Simulation summary

NiSi₃P₄ in I-42m, at a pressure of 6 GPa by MACE-MPA-0 (machine-learned potential) => lowest zone-center optical phonon frequency (negative if imaginary) 97.64 cm⁻¹
KPrH₂ (potassium praseodymium hydride) in P-3m1 by DFT (PBEsol) => lowest zone-center optical phonon frequency (negative if imaginary) 55.49 cm⁻¹
HgZnSeTe in R3m, -3% (10-10) biaxial strain, out-of-plane dimension fixed by Stillinger-Weber (force field) => lowest zone-center optical phonon frequency (negative if imaginary) 57.01 cm⁻¹
WC-type NbN in P-6m2, at 10 GPa by DFT (PBE) => lowest zone-center optical phonon frequency (negative if imaginary) 531.7 cm⁻¹
HfMoN₂ (hafnium molybdenum nitride) in P-6m2, +2% (0001) biaxial strain, out-of-plane dimension fixed by PET-MAD-S 1.6 (machine-learned potential) => lowest zone-center optical phonon frequency (negative if imaginary) 109.5 cm⁻¹
VTaWC₃ (vanadium tantalum tungsten carbide) in P3m1 by SevenNet-l3i5 (machine-learned potential) => lowest zone-center optical phonon frequency (negative if imaginary) 69.28 cm⁻¹
ZrTi2N3 in I4/mmm, -2% biaxial strain in the (001) plane by PET-MAD-S 1.6 (machine-learned potential) => lowest zone-center optical phonon frequency (negative if imaginary) 147.8 cm⁻¹
LaYAl₂Se₆ (lanthanum yttrium aluminum selenide) in R32 by DFT (PBEsol) => lowest zone-center optical phonon frequency (negative if imaginary) -95.23 cm⁻¹
W2HfSnTe8 in C2/m by PET-MAD-S 1.6 (machine-learned potential) => lowest zone-center optical phonon frequency (negative if imaginary) -136.2 cm⁻¹
CsCNSe in Pnma by MACE-MPA-0 (machine-learned potential) => lowest zone-center optical phonon frequency (negative if imaginary) 20.88 cm⁻¹
Sr₂HfZrO₆ (strontium hafnium zirconium oxide) in C2/m by MACE-MPA-0+D3(BJ) (machine-learned potential) => lowest zone-center optical phonon frequency (negative if imaginary) 76.15 cm⁻¹
ordered In₀.₅Al₀.₅As in P-3m1 by optB88-vdW => lowest zone-center optical phonon frequency (negative if imaginary) 76.60 cm⁻¹
Co-Cu compound Co₃Cu in P4/mmm by EAM (force field) => lowest zone-center optical phonon frequency (negative if imaginary) 137.6 cm⁻¹
HgZnS2 in P3m1, -2.4% biaxial strain in the (0001) plane by DFT (PBEsol) => lowest zone-center optical phonon frequency (negative if imaginary) 33.11 cm⁻¹
Sr-Ga compound SrGa₂ in P6/mmm by optB88-vdW => lowest zone-center optical phonon frequency (negative if imaginary) 67.06 cm⁻¹
WZ InP by DFT (PBE) => lowest zone-center optical phonon frequency (negative if imaginary) 51.69 cm⁻¹